Computed values

With HSE06 on r²SCAN+rVV10 geometries, we obtain for wurtzite AlN with Y on 16.7% of the cation sites ((0001) film at 0% biaxial strain, one quasi-random Al40Y8N48 cell, uniform polarization reversal through the layered hexagonal structure) (remark: not checked against measurements) a ΔE$_{sw}$ (switching barrier) of 390.7 meV per formula unit.
Calculations on interstitial H in amorphous In-Zn oxide (In:Zn = 1:5) (charge 0, with H bonded to Zn at 1.67 Å, Zn at 1.73 Å, and 2.18 Å from the nearest O) with r2SCAN (remark: a learned potential made the glass) yield a H Bader charge of -0.19 e.
With B2GP-PLYP-D3(BJ)//ωB97X-D3(BJ), we obtain for gaseous Ru(OMe)⁺ (quintet, cation of: methoxoruthenium) a triplet energy relative to the quintet (without ZPE) of 0.37 eV.
Calculations on the reaction MoH(Cp)* → MoH* + (Cp)* on Mo(111) with r²SCAN+rVV10//rev-vdW-DF2 (remark: this method puts whole depositions too far uphill) yield a ΔE of reaction with adsorbates at infinite separation of 0.36 eV.
With rev-vdW-DF2, we obtain for Mo((CH3)3CN)2(N(CH3)2)(NH) adsorbed on Mo/N-terminated β-Mo2N(001) (remark: this method missed its lab check; the program warned about an electronic state) an E$_f$ (vs. Mo(s), CH$_4$(g), NH$_3$(g), H$_2$(g)) of 3.26 eV.
With r²SCAN+rVV10, we obtain for antipolar orthorhombic (Pbca) ZrO$_2$ doped with 3.12 cat.% Ca, charge-compensated by oxygen vacancies on 1.56% of the O sites (coherent with the (111) plane of the polar phase at -1% biaxial strain, in its own most stable orientation, one SQS supercell (Zr$_{31}$CaO$_{63}$)) a cell volume divided by the number of cation sites of 33.58 Å³ and an average in-plane normal stress, (σ$_1$ + σ$_2$)/2, tension positive of -2.6 GPa.
With rev-vdW-DF2//r²SCAN+rVV10, we obtain for the reaction GaH(g) → GaH* (adsorption of a growth species) on bare GaN(11-20) (A$_{cell}$ = 1.14 nm²) (remark: not checked against measurements) an adsorption energy (negative if bound) of -2.48 eV.
Calculations on substitutional F on the O site in amorphous In-Ga-O (In:Ga = 3:1) (at an O site with original bond lengths of 1.84 and 1.88 Å (Ga–O) and 2.18 Å (In–O)) with HSE06 (remark: a learned potential made the glass; not checked against measurements; one site in one model; in a larger cell the conduction band may take its electrons) yield an E$_{CBM}$ - E(-1/+1) of -0.86 eV.
Calculations on the band of the Si-H stretch of SiH bonded to Ge and two Si (one mode per cell) at the reacting site after the step SiH4(g) → SiH3* + H* (at the two atoms of one dimer (bare Si and bare Ge)) on otherwise H-terminated Si(001)-2×1 (2.4 nm² per periodic cell) with r²SCAN+rVV10 (remark: the product may have lower forms) yield a mean length of the bonds involved in the stretch of 1.493 Å and a bond-parallel Cartesian force constant k$_∥$ between the two bonded atoms of 16.1 eV/Å².
With HSE06 on r²SCAN geometries, we obtain for an O atom (bonded to 1 In and 2 Zn; 2.74 Å from the defect) at interstitial H (charge -1; as H on metal; nearest metals In at 1.9 Å, In at 1.9 Å, In at 3.0 Å, In at 3.1 Å and In at 3.4 Å) in amorphous In-Zn oxide (In:Zn = 2:1) (remark: such values missed their lab check; a learned potential made the glass; the structure isn't a minimum in HSE06; usually not the lowest form at this charge) a ¹⁷O C_Q of -5.42 MHz.
Calculations on Hg on Si's site in beta-Si3N4 (space group P63/m) (net spin 1 μB at charge -3 and 0 μB at charge -4) with HISS (remark: it has rearranged away from the named sites; one charge is never the lowest (negative U); an unsure charge correction; such values missed their lab check) yield a reorganisation energy λ for q = -3, starting at the q = -4 equilibrium geometry of 1.04 eV, a Huang–Rhys factor in charge state -3, starting from the geometry of charge state -4 of 48, a 1D effective phonon energy ħΩ, charge -3, -3/-4 CCD of 18 meV, a reorganisation energy λ for q = -4, starting at the q = -3 equilibrium geometry of 1.07 eV, a Huang–Rhys factor in charge state -4, starting from the geometry of charge state -3 of 49 and a 1D effective phonon energy ħΩ, charge -4, -3/-4 CCD of 18 meV.
With RPBE, we obtain for a pseudomorphic Ta film on W(100) (remark: the same calculation in r2SCAN+rVV10 missed its lab check on wetting) a formation energy per atom of monolayer 1 relative to the unstrained bulk metal (negative = wetting) of -0.67 eV, a per-atom energy of added monolayer 2 with the unstrained bulk metal as zero of -0.17 eV, a per-atom energy of added monolayer 3 with the unstrained bulk metal as zero of -0.14 eV, a Δγ for the first monolayer, bulk-metal reference of -1.05 J/m2, a binding energy per atom of the first monolayer relative to free atoms (positive = bound) of 8.14 eV and an energy per atom to bury the first monolayer beneath the top substrate layer of 0.57 eV.
Calculations on the aqueous oxidation of the Si-H bond of Si-H on the dimer of a nine-atom cage cut from Si(100) and capped with H (a cluster model of silicon) by HO2⁻ (reactants plus 3 explicit H2O, etchant conc. 1 M, multistep oxidative route) with ωB97M-V/C-PCM//B3LYP-D4 (remark: this method missed its lab check) yield a G$_{rel}$ of the reactant complex (RC) at 25 °C, with the infinitely separated reactants set to zero of 26.0 kJ mol⁻¹, a Gibbs free energy of the first transition state (Si-O bond formation) relative to the separated reactants at 25 °C of 26.5 kJ mol⁻¹, a ΔG(INT) vs. separated reactants (adduct, 25 °C) of 7.1 kJ mol⁻¹ and a G(product complex) − G(separated reactants) at 25 °C of -412.6 kJ mol⁻¹.
With LAK on r²SCAN geometries, we obtain for a Ga atom (bonded to 4 O; 3.65 Å from the defect) at an O vacancy holding one H (charge -1; as H on metal; the missing O was bonded to 2 In and 1 Ga; nearest metals Ga at 1.7 Å, In at 2.1 Å, Zn at 2.7 Å, In at 3.4 Å and Zn at 3.5 Å) in amorphous indium gallium zinc oxide with an atomic ratio of In:Ga:Zn = 4:2:3 (remark: such values missed their lab check; a learned potential made the glass; it may ionize in a larger cell; metals trap two of the electrons, and in HSE06 such forms are almost never as stable as charge +1; includes a lasting rearrangement of the glass) a ⁷¹Ga QCC (C_Q) of 15.9 MHz.
With PBE0-D3(BJ)//ωB97X-D3(BJ), we obtain for the gas-phase EI fragmentation AlCl(OSiH$_3$) + e⁻ → [SiH$_3$O]⁺ (rearrangement ion) + AlCl + 2e⁻ (remark: not checked against measurements) a minimum energy thermochemically required for the reaction at 0 K of 9.93 eV.
With transition-state theory on optB88-vdW//r²SCAN+rVV10 (no better than guessing on published processes), we obtain for the initial uptake of tetrakis(dimethylamido)hafnium after the inhibitor (dimethylamino)trimethylsilane (100 Pa; a full layer wherever it stays) on pristine W(110) against hydroxylated m-ZrO$_2$(-111) carrying 4.5 μ-OH per nm² (p$_{precursor}$ = 10 Pa) (remark: r2SCAN+rVV10 missed its lab check on sticking probabilities; first steps on ideal surfaces, not a film's selectivity; this approach missed its lab check on selectivity; uptake on W(110) may be too high) a lg of the substrate-to-substrate uptake rate ratio, W(110) divided by ZrO$_2$, T = 150 °C of 39.0.
With r²SCAN+rVV10, we obtain for one NH3 molecule in hydrogenated a-Si containing 10 atomic percent hydrogen (represented by H$_{12}$Si$_{108}$) (lowest-energy interstitial site of one cell, centre 1.62 Å from the nearest pristine host atom, shortest contact with the host N···Si 1.90 Å, static configuration) (remark: a learned potential made the glass; bonds of the glass change) a guest harm. vib. freq. (highest, glass fixed) of 3410 cm^-1, a 2nd highest harmonic frequency from the guest-only partial Hessian of 3370 cm^-1, a 3rd highest harmonic normal-mode frequency of the gas species with the glass network fixed of 3300 cm^-1, a 4th largest harmonic wavenumber of the guest species with the host immobilized of 1580 cm^-1, a 5th largest harmonic wavenumber of the guest species with the host immobilized of 1560 cm^-1 and a 6th largest harmonic wavenumber of the guest species with the host immobilized of 1340 cm^-1.
With RPBE, we obtain for C migration by the interstitial mechanism in MnP-type NiSi (space group Pnma) (path: the lowest for long-range travel along one line) (remark: a rival form or path lies close; not checked against measurements) a ΔP$_{min}$, lowest principal value of the transition-state elastic dipole tensor less the orientational average of the ground-state one (P > 0 for expansion) of -5.3 eV, an intermediate principal component of the activation elastic dipole, saddle point minus orientation-averaged ground state (positive if it expands the crystal) of -2.0 eV and a max. principal value of the migration dipole tensor, transition state minus orientational average of the ground state (> 0 for expansion) of 13.0 eV.
Calculations on wurtzite GaN with substitutional Mg on 12.5% of cations, charge-compensated by N vacancies on 4.17% of the N sublattice (stress-free, Ga$_{42}$Mg$_6$N$_{46}$ SQS supercell, one configuration, monodomain) with PBEsol (remark: not checked against measurements; the gap is narrow, which makes responses unsure) yield an e33 of 0.99 C m⁻², an e31 of -0.49 C m⁻², an e15 of -0.34 C m⁻² and a clamped-film piezoelectric coefficient e$_{31}$,f of -0.77 C m⁻².
Calculations on W2B (space group I4/mcm) (r2SCAN structure) with r²SCAN + SOC (remark: the lattice has imaginary phonons at 295 K in one or more functionals) yield an average carrier speed at the Fermi level of 6.00 ×10⁵ m/s.
With CCSD(T)//ωB97X-D3(BJ), we obtain for the gas-phase dissociative electron attachment e⁻ + MoHF5 → MoHF4⁻ + F (remark: not checked against measurements; a large triples correction) a minimum energy thermochemically required for the reaction at 0 K of 0.14 eV.
Calculations on Al(CH$_3$)$_2$* → Al(CH$_3$)* + CH$_3$* on Ru(10-11) with optB88-vdW//rev-vdW-DF2 (remark: this method puts whole depositions too far uphill) yield a ΔE of reaction with adsorbates at infinite separation of -0.79 eV.
Calculations on the reaction O-H* + SiH2Me2 → O-SiHMe2* + H2 (first ligand exchange) on SiO$_2$ (amorphous, OH coverage 4.1 nm⁻²) (A$_{cell}$ = 1.45 nm²) with r²SCAN+rVV10 (remark: one patch of a glass that a learned potential made) yield a vacuum-referenced highest occupied level of the reacted slab once any volatile product has desorbed of -7.60 eV, a lowest unoccupied orbital energy of the slab on the vacuum scale after the step, once any gaseous product has left of -1.72 eV and a Δμ$_⊥$ per cell after the step vs. the surface before it (positive outward, any gas product removed) of 0.17 e Å.
With binary-encounter-Bethe (BEB) theory on Hartree-Fock orbitals with an ωB97M-V threshold, we obtain for gaseous GeBr3I (name: tribromoiodogermane) (remark: not checked against measurements) a ⟨σ$_{ion}$ v⟩ for Maxwellian electrons at kT_e = 2 eV of 6.2e-16 m³/s, a ⟨σ$_{ion}$ v⟩ for Maxwellian electrons at kT_e = 3 eV of 5.1e-15 m³/s, a ⟨σ$_{ion}$ v⟩ for Maxwellian electrons at kT_e = 5 eV of 3.2e-14 m³/s and a ⟨σ$_{ion}$ v⟩ for Maxwellian electrons at kT_e = 10 eV of 1.6e-13 m³/s.
With ωB97M-V//ωB97X-D3(BJ), we obtain for the gas-phase ion-pair formation e⁻ + MoOCl(NMe2) → MoOCl⁻ + NMe2⁺ + e⁻ (remark: not checked against measurements; a ground state's spin is unsure; the ion is taken intact, though it has a lower isomer) a minimum energy thermochemically required for the reaction at 0 K of 10.60 eV.
Calculations on a Zn atom (bonded to 4 O; 2.42 Å from the defect) at interstitial H (charge -1; as a hydroxyl; nearest metals Zn at 2.2 Å, Zn at 2.4 Å, Zn at 2.4 Å, Ga at 2.6 Å and In at 2.9 Å) in amorphous In-Ga-Zn oxide (In:Ga:Zn = 1:1:4) with HSE06 on r²SCAN geometries (remark: such values missed their lab check; a learned potential made the glass; it may ionize in a larger cell; metals trap two of the electrons, and in HSE06 such forms are almost never as stable as charge +1) yield a C_Q (e²qQ/h) of ⁶⁷Zn of 10.3 MHz.
With PBEsol on HSE06 geometries, we obtain for the (Cu$_{\mathrm{Zn}}$ + F$_{\mathrm{O}}$) complex in zinc oxide (charge +1, spin 1/2, about Cs symmetry, nucleus: Zn with 4 O at 1.96 to 1.97 Å, 3.32 Å from the atom with the most spin, mean of 2 alike) (remark: the isotropic part lacks core polarization) an a$_{iso}$(⁶⁷Zn) of -1.80 MHz and a Zn-67 anisotropic HFCC A$_{dip}$ (A∥ = A$_{iso}$ + 2A_dip) of 0.48 MHz.
Calculations on the reaction WF5* → WF4* + F* on Si-terminated tetragonal WSi2(112) with harmonic transition-state theory on r²SCAN+rVV10//rev-vdW-DF2 (remark: the same calculation in rev-vdW-DF2 missed its lab check on barriers; further bonds break past the saddle) yield a base-10 logarithm of the forward reaction rate constant in s⁻¹ at 200 °C of 11.7, a base-10 logarithm of the forward reaction rate constant in s⁻¹ at 300 °C of 11.9, a base-10 logarithm of the forward reaction rate constant in s⁻¹ at 400 °C of 12.0 and a log10 of the reverse rate constant in s⁻¹ at 300 °C, per site at unit coverages of 5.0.
Calculations on the Ta$_{\mathrm{Ge}}$ defect in zinc-blende GeSi with r2SCAN (remark: the spin is unsure) yield a number of unpaired electrons in the +1 charge state of 0.0, a number of unpaired electrons in the 0 charge state of 1, a number of unpaired electrons in the -1 charge state of 2, an on-site magnetic moment of Ta in the 0 charge state, integrated over the PAW sphere of 0.55 μ_B and an on-site magnetic moment of Ta in the -1 charge state, integrated over the PAW sphere of 0.96 μ_B.
With ωB97M-V//ωB97X-D3(BJ), we obtain for gaseous SiI(NMe2) (name: (dimethylamido)iodosilicon) an E(cation, optimized) − E(cation, neutral geometry) of -0.36 eV and an energy change of the anion on relaxation from the neutral geometry of -0.50 eV.
Calculations on interstitial O in amorphous In-Ga-Zn-O with an In:Ga:Zn atomic ratio of 1:2:1 (site-averaged value) with DD-PBE0 (remark: a learned potential made the glass; not checked against measurements, and a related check on crystals missed) yield an E$_{CBM}$ - E(-2/0) of 1.59 eV and an E(-2/0) - E$_{VBM}$ of 2.22 eV.
Calculations on an isolated system of one neutral oxygen atom and one neutral yttrium atom (lowest-energy state found, classical scattering from the repulsive branch, Y incident on O at rest, as a function of laboratory energy) with scalar-relativistic r²SCAN (remark: not checked against measurements) yield a nuclear stopping cross-section ε$_n$ at an incident energy of 656 eV of 437 eV Å², a nuclear stopping cross-section ε$_n$ at an incident energy of 1967 eV of 812 eV Å², a nuclear stopping cross-section ε$_n$ at an incident energy of 6557 eV of 1320 eV Å² and a nuclear stopping cross-section ε$_n$ at an incident energy of 19671 eV of 1760 eV Å².